{"compound": "In4NSb3", "space_group": "Amm2", "method": "HSE12+SOC", "near-Fermi-level density of states (DOS, window half-width ≈ 0.2 eV) [states/eV per atom]": 0.158}